We ran HLE16 on AgZn₂AlO₄ (silver zinc aluminum oxide) (I4̄2m, tetragonal) and found that its me* is 0.38 m₀. We ran r²SCAN on WPd2 (Immm) (+2% biaxial strain in the (001) plane) and found that its cell volume per atom is 15 Å³ per atom.